Simulation summary

MgZn7Se8 in F-43m, P on Mg's site, an ordered alloy / r²SCAN / nearest-neighbour P–Zn distance, charge state -1: 2.37 Å / P off-site displacement, q = -1: 0.86 Å